Computed values

r2SCAN gives orthorhombic CrPd6Al (#65) a shear modulus G of 56.0 GPa, a Young modulus of 152 GPa, a Poisson ratio of 0.35, a density ρ of 10.2 g/cm3, a bulk modulus −V(∂P/∂V) of 171 GPa and a universal anisotropy index A^U of 1.4.
r2SCAN gives rhombohedral La2Rh3Au (#166) a shear modulus G of 40.5 GPa, a Young modulus of 111 GPa, a Poisson ratio of 0.37, a density ρ of 11.2 g/cm3, a bulk modulus −V(∂P/∂V) of 137 GPa and a universal anisotropy index A^U of 0.54.
r2SCAN gives hexagonal Ca3Ge5 (#189) a shear modulus G of 34.4 GPa, a Young modulus of 82.5 GPa, a Poisson ratio of 0.20, a density ρ of 4.27 g/cm3, a bulk modulus −V(∂P/∂V) of 45.9 GPa and a universal anisotropy index A^U of 0.00.
r2SCAN predicts that orthorhombic CaCoSn2 (#63) has a shear modulus G of 42.2 GPa, a Young modulus of 102 GPa, a Poisson ratio of 0.21, a density ρ of 6.57 g/cm3, a bulk modulus −V(∂P/∂V) of 56.6 GPa and a universal anisotropy index A^U of 0.63.
r2SCAN gives Pb2Pd(SeO3)2Cl2 (P21/c) a shear modulus G of 14.2 GPa, a Young modulus of 37.6 GPa, a Poisson ratio of 0.32, a density ρ of 5.84 g/cm3, a bulk modulus −V(∂P/∂V) of 34.7 GPa and a universal anisotropy index A^U of 2.4. In experiments on Pb2Pd(SeO3)2Cl2 (monoclinic), the density is 5.897 g/cm³ (calculated from X-ray cell).
r2SCAN predicts that ZrTiNi2Ge4 (P4mm) has a shear modulus G of 79.6 GPa, a Young modulus of 199 GPa, a Poisson ratio of 0.25, a density ρ of 7.40 g/cm3, a bulk modulus −V(∂P/∂V) of 131 GPa and a universal anisotropy index A^U of 0.34.
r2SCAN+U predicts that rhombohedral BaCo(PO4)2 (#148) has a shear modulus G of 50.2 GPa, a Young modulus of 122 GPa, a Poisson ratio of 0.21, a density ρ of 4.41 g/cm3, a bulk modulus −V(∂P/∂V) of 64.8 GPa and a universal anisotropy index A^U of 1.4.
r2SCAN predicts that Rb2SrP2O7 (C2/c) has a shear modulus G of 23.1 GPa, a Young modulus of 59.3 GPa, a Poisson ratio of 0.29, a density ρ of 3.68 g/cm3, a bulk modulus −V(∂P/∂V) of 45.9 GPa and a universal anisotropy index A^U of 0.54.
r2SCAN+U gives monoclinic Ba2VOF6 (#9) a shear modulus G of 30.0 GPa, a Young modulus of 77.5 GPa, a Poisson ratio of 0.29, a density ρ of 4.96 g/cm3, a bulk modulus −V(∂P/∂V) of 62.3 GPa and a universal anisotropy index A^U of 0.22.
r2SCAN predicts that Y2NiAuAl6 (P4mm) has a shear modulus G of 48.7 GPa, a Young modulus of 125 GPa, a Poisson ratio of 0.29, a density ρ of 5.32 g/cm3, a bulk modulus −V(∂P/∂V) of 98.6 GPa and a universal anisotropy index A^U of 0.24.
r2SCAN+U gives K2FeF5 (C2/m) a shear modulus G of 22.6 GPa, a Young modulus of 57.1 GPa, a Poisson ratio of 0.26, a density ρ of 3.19 g/cm3, a bulk modulus −V(∂P/∂V) of 39.3 GPa and a universal anisotropy index A^U of 0.13. Experiment gives K2FeF5 (orthorhombic, Pn2_1a, Pna21) a density of 3.16 g/cm³ (measured density).
r2SCAN gives Sr2AgAu3Al4 (P-4m2) a shear modulus G of 30.2 GPa, a Young modulus of 80.5 GPa, a Poisson ratio of 0.33, a density ρ of 7.65 g/cm3, a bulk modulus −V(∂P/∂V) of 79.0 GPa and a universal anisotropy index A^U of 0.53.
r2SCAN predicts that hexagonal YbCuGe (#194) has a shear modulus G of 40.1 GPa, a Young modulus of 102 GPa, a Poisson ratio of 0.27, a density ρ of 8.95 g/cm3, a bulk modulus −V(∂P/∂V) of 60.8 GPa and a universal anisotropy index A^U of 2.2. Experimentally, YbCuGe (hexagonal) has a density of 9.49 g/cm³ (298 K).
r2SCAN gives hexagonal Mo15Se19 (#176) a shear modulus G of 18.2 GPa, a Young modulus of 46.7 GPa, a Poisson ratio of 0.29, a density ρ of 6.17 g/cm3, a bulk modulus −V(∂P/∂V) of 34.6 GPa and a universal anisotropy index A^U of 1.1.
r2SCAN+rVV10 gives Sr3Ge2P4 (P21/c) a shear modulus G of 37.7 GPa, a Young modulus of 91.9 GPa, a Poisson ratio of 0.22, a density ρ of 3.90 g/cm3, a bulk modulus −V(∂P/∂V) of 54.5 GPa and a universal anisotropy index A^U of 0.57.
r2SCAN gives tetragonal Ta2CN (#123) a shear modulus G of 189 GPa, a Young modulus of 481 GPa, a Poisson ratio of 0.27, a density ρ of 14.8 g/cm3, a bulk modulus −V(∂P/∂V) of 347 GPa and a universal anisotropy index A^U of 0.80.
r2SCAN predicts that K4In2Si8O21 (P21/c) has a shear modulus G of 34.3 GPa, a Young modulus of 84.7 GPa, a Poisson ratio of 0.24, a density ρ of 3.09 g/cm3, a bulk modulus −V(∂P/∂V) of 48.5 GPa and a universal anisotropy index A^U of 0.97.
r2SCAN gives Zr2Pt9Zn (P4/mmm) a shear modulus G of 95.3 GPa, a Young modulus of 252 GPa, a Poisson ratio of 0.32, a density ρ of 17.6 g/cm3, a bulk modulus −V(∂P/∂V) of 237 GPa and a universal anisotropy index A^U of 0.28.
r2SCAN gives orthorhombic MoCoIr2 (#38) a shear modulus G of 161 GPa, a Young modulus of 412 GPa, a Poisson ratio of 0.28, a density ρ of 16.4 g/cm3, a bulk modulus −V(∂P/∂V) of 307 GPa and a universal anisotropy index A^U of 0.10.
r2SCAN gives Y2FeSi2 (C2/m) a shear modulus G of 67.5 GPa, a Young modulus of 163 GPa, a Poisson ratio of 0.21, a density ρ of 4.95 g/cm3, a bulk modulus −V(∂P/∂V) of 92.2 GPa and a universal anisotropy index A^U of 0.16.
r2SCAN gives TiPdAu4 (C2/m) a shear modulus G of 47.2 GPa, a Young modulus of 129 GPa, a Poisson ratio of 0.37, a density ρ of 15.7 g/cm3, a bulk modulus −V(∂P/∂V) of 170 GPa and a universal anisotropy index A^U of 0.71.
r2SCAN predicts that tetragonal MnCoRh2 (#123) has a shear modulus G of 91.3 GPa, a Young modulus of 236 GPa, a Poisson ratio of 0.29, a density ρ of 9.77 g/cm3, a bulk modulus −V(∂P/∂V) of 192 GPa and a universal anisotropy index A^U of 0.48.
r2SCAN predicts that monoclinic GaAlO3 (#12) has a shear modulus G of 95.5 GPa, a Young modulus of 246 GPa, a Poisson ratio of 0.29, a density ρ of 4.89 g/cm3, a bulk modulus −V(∂P/∂V) of 192 GPa and a universal anisotropy index A^U of 0.92.
r2SCAN predicts that AgMgScF6 (P-31c) has a shear modulus G of 16.5 GPa, a Young modulus of 44.9 GPa, a Poisson ratio of 0.36, a density ρ of 3.83 g/cm3, a bulk modulus −V(∂P/∂V) of 43.0 GPa and a universal anisotropy index A^U of 1.5.
r2SCAN gives orthorhombic Ti3SnN (#63) a shear modulus G of 70.1 GPa, a Young modulus of 182 GPa, a Poisson ratio of 0.29, a density ρ of 6.14 g/cm3, a bulk modulus −V(∂P/∂V) of 144 GPa and a universal anisotropy index A^U of 0.62.
r2SCAN predicts that monoclinic Zr4InAl (#12) has a shear modulus G of 53.9 GPa, a Young modulus of 137 GPa, a Poisson ratio of 0.27, a density ρ of 6.48 g/cm3, a bulk modulus −V(∂P/∂V) of 101 GPa and a universal anisotropy index A^U of 0.87.
r2SCAN gives tetragonal Ca2Pt3Ga4Sn (#115) a shear modulus G of 23.5 GPa, a Young modulus of 65.4 GPa, a Poisson ratio of 0.39, a density ρ of 9.00 g/cm3, a bulk modulus −V(∂P/∂V) of 96.5 GPa and a universal anisotropy index A^U of 0.13.
r2SCAN predicts that V12Pt3Al (Pmmm) has a shear modulus G of 112 GPa, a Young modulus of 283 GPa, a Poisson ratio of 0.26, a density ρ of 9.30 g/cm3, a bulk modulus −V(∂P/∂V) of 199 GPa and a universal anisotropy index A^U of 0.27.
r2SCAN predicts that monoclinic La4Ag3Au (#6) has a shear modulus G of 15.6 GPa, a Young modulus of 42.9 GPa, a Poisson ratio of 0.37, a density ρ of 7.87 g/cm3, a bulk modulus −V(∂P/∂V) of 56.6 GPa and a universal anisotropy index A^U of 0.45.
r2SCAN predicts that tetragonal Ni2InAl (#123) has a shear modulus G of 62.3 GPa, a Young modulus of 165 GPa, a Poisson ratio of 0.32, a density ρ of 8.01 g/cm3, a bulk modulus −V(∂P/∂V) of 152 GPa and a universal anisotropy index A^U of 0.90.
r2SCAN predicts that trigonal Ti3TaMn8 (#156) has a shear modulus G of 102 GPa, a Young modulus of 224 GPa, a Poisson ratio of 0.10, a density ρ of 7.44 g/cm3, a bulk modulus −V(∂P/∂V) of 92.3 GPa and a universal anisotropy index A^U of 0.03.
r2SCAN gives orthorhombic CaRuIn4 (#51) a shear modulus G of 21.1 GPa, a Young modulus of 57.2 GPa, a Poisson ratio of 0.36, a density ρ of 7.15 g/cm3, a bulk modulus −V(∂P/∂V) of 65.5 GPa and a universal anisotropy index A^U of 6.2.